DyFe₂PaO₈ (I4̄m2, no. 119) was studied in r2SCAN+U (remark: 4f levels left out), where its E_above_hull equals 195 meV/atom, its D_calc equals 6.56 g/cm3 and its net magnetic moment excluding 4f moments equals 0.00 μB per formula unit. Within r2SCAN, TiPtZn (P3̄m1, no. 164) is found to have a Ti 3d PDOS per atom integrated over occupied states of 3.0, a DOS-weighted average of E − EF over occupied Ti 3d states of -2.40 eV, a Pt 5d PDOS per atom integrated over occupied states of 9.0, a DOS-weighted average of E − EF over occupied Pt 5d states of -4.13 eV, a Zn 3d PDOS per atom integrated over occupied states of 10 and a DOS-weighted average of E − EF over occupied Zn 3d states of -7.46 eV. Mn2NbGa (P4/mmm) was studied in r2SCAN, where its Mn atomic magnetic moment μ(Mn) equals 3.14 Bohr magnetons, its Nb atomic magnetic moment μ(Nb) equals -1.05 Bohr magnetons and its Ga atomic magnetic moment μ(Ga) equals -0.10 Bohr magnetons. Within r2SCAN, Ta₂GeB (P6₃/mmc, no. 194) is found to have a plasma frequency of 4.71 eV, a square root of the mean-square Fermi velocity of 5.37 ×10⁵ m/s, an electrical resistivity times electron MFP of 13.2 ×10⁻¹⁶ Ω m², a lowest plasma frequency ωp of 3.75 eV, a ħω_p (max) of 6.20 eV and a best-axis ρλ of 8.29 ×10⁻¹⁶ Ω m². Within r2SCAN+U, NaCu₄O(PO₄)₂Cl (P2₁/c, no. 14) is found to have an average net Bader charge per Na atom of 0.89 e, an average net Bader charge per Cu atom of 1.29 e, an average net Bader charge per P atom of 3.87 e, an average net Bader charge per O atom of -1.45 e and an average net Bader charge per Cl atom of -0.71 e. Y₂Ag₃BiS₆ (C2/m, no. 12) was studied in r2SCAN shifted to the HSE06 gap, where its long-wavelength index of refraction equals 2.92, its electronic contribution to the dielectric constant equals 8.54, its refractive index n (λ = 589 nm) equals 3.28, its double refraction at long wavelengths equals 0.157, its birefringence Δn at 589 nm equals 0.241 and its photon energy hν at the 1 per micron onset of direct absorption equals 2.63 eV. Within r2SCAN+rVV10, Li₃BiI₆ (C2, no. 5) is found to have an E_f of -1.02 eV per atom. Ag2(O2)F3 (P-1) was studied in r2SCAN, where its Ag 4d PDOS per atom integrated over occupied states equals 9.5, its DOS-weighted average of E − EF over occupied Ag 4d states equals -2.34 eV, its O 2p PDOS per atom integrated over occupied states equals 3.8, its DOS-weighted average of E − EF over occupied O 2p states equals -6.26 eV, its F 2p PDOS per atom integrated over occupied states equals 5.7 and its DOS-weighted average of E − EF over occupied F 2p states equals -3.52 eV. Y₃Mg₂VS₈ (R3̄m, no. 166) was studied in r2SCAN, where its largest sphere-integrated spin magnetisation equals 1.79 Bohr magnetons. SrYAuTe2Se (Cmcm) was studied in r2SCAN+rVV10, where its mean Bader atomic volume of strontium equals 19.9 Å^3, its mean Bader atomic volume of yttrium equals 15.8 Å^3, its mean Bader atomic volume of gold equals 25.0 Å^3, its mean Bader atomic volume of tellurium equals 39.4 Å^3 and its mean Bader atomic volume of selenium equals 29.5 Å^3. MgNiIn₂ (Cmcm, no. 63) was studied in r2SCAN, where its average net Bader charge per Mg atom equals 1.55 e, its average net Bader charge per Ni atom equals -1.10 e and its average net Bader charge per In atom equals -0.22 e. magnesium fluosilicate (MgSiF₆) (R3̄, no. 148) was studied in r2SCAN, where its electron effective mass equals 0.57 m0. Within r2SCAN, PrNi2Bi2 (P4/nmm) is found to have a width of the energy range where the principal components of Re ε differ in sign of 0.00 eV and a ⟨ε2^inter⟩ (800–2500 nm) of 34. RbCr₄O₈ (I4/m, no. 87) was studied in r2SCAN+U, where its plasma frequency equals 0.76 eV, its square root of the mean-square Fermi velocity equals 1.08 ×10⁵ m/s, its electrical resistivity times electron MFP equals 102 ×10⁻¹⁶ Ω m², its lowest plasma frequency ωp equals 0.62 eV, its ħω_p (max) equals 0.97 eV and its best-axis ρλ equals 67.1 ×10⁻¹⁶ Ω m². Tl₂Ce₂NpS₆ (C2/m, no. 12) was studied in r2SCAN+rVV10, where its Ce atomic magnetic moment μ(Ce) equals 0.95 Bohr magnetons and its Np atomic magnetic moment μ(Np) equals 3.00 Bohr magnetons. La₂IrAuC (P4/mmm, no. 123) was studied in r2SCAN, where its atomic volume equals 22.3 Å3/atom. Within r2SCAN, Zr2NbAl (Cmcm) is found to have a plasma frequency of 2.94 eV, a square root of the mean-square Fermi velocity of 2.97 ×10⁵ m/s, an electrical resistivity times electron MFP of 18.1 ×10⁻¹⁶ Ω m², a lowest plasma frequency ωp of 2.74 eV, a ħω_p (max) of 3.23 eV and a best-axis ρλ of 15.6 ×10⁻¹⁶ Ω m². La₂MnGaO₆ (P2₁/c, no. 14) was studied in r2SCAN+U, where its size of the Mn NMR quadrupolar coupling CQ equals 25.5 MHz, its highest Mn NQR frequency equals 7.57 MHz, its electric field gradient Vzz at Ga equals -5.93 ×10²¹ V/m², its Ga quadrupolar asymmetry parameter ηQ equals 0.13, its size of the Ga NMR quadrupolar coupling CQ equals 24.5 MHz and its highest Ga NQR frequency equals 12.3 MHz. Within r2SCAN, BaPdO₃ (P6₃cm, no. 185) is found to have an E_above_hull of 0.0 meV/atom, a cohesion energy of 4.60 eV per atom and a D_calc of 6.44 g/cm3. Within r2SCAN, ZrV₃C (Pnma, no. 62) is found to have an abs. cross section per particle volume (small sphere in water, 400–700 nm) of 11 μm²/μm³ and an abs. cross section per particle volume (small sphere in water, 700–1350 nm) of 4.6 μm²/μm³. Within r2SCAN, α-NdIr₂Si₂ is found to have a bare Drude plasma energy of 4.40 eV, a minimum Drude plasma frequency over polarization directions of 3.74 eV, a first (lowest) plasmon energy of 17.09 eV, a percentage of solar radiation absorbed by an opaque slab of 48 %, a luminous transmittance T_lum for a 10 nm thin film of 33 % and a width of the energy range where the principal components of Re ε differ in sign of 0.00 eV. Na₃GdBr₆ (P2₁/c, no. 14) was studied in r2SCAN+rVV10, where its spin splitting between the valence band edges equals 0.11 eV and its energy separation between the spin-up and spin-down conduction band minima equals 1.07 eV. La₅Ni₅Zn₂ (C2/m, no. 12) was studied in r2SCAN, where its ε2 at 0.5 eV excluding the intraband (Drude) term equals 87, its ε2 at 0.75 eV excluding the intraband (Drude) term equals 48, its ε2 at 1 eV excluding the intraband (Drude) term equals 33, its ε2 at 1.25 eV excluding the intraband (Drude) term equals 26, its ε2 at 1.5 eV excluding the intraband (Drude) term equals 26 and its ε2 at 2 eV excluding the intraband (Drude) term equals 22. Ca₃La₄Co₂ (C2/m, no. 12) was studied in r2SCAN, where its mean Bader atomic volume of calcium equals 34.4 Å^3, its mean Bader atomic volume of lanthanum equals 40.2 Å^3 and its mean Bader atomic volume of cobalt equals 29.1 Å^3.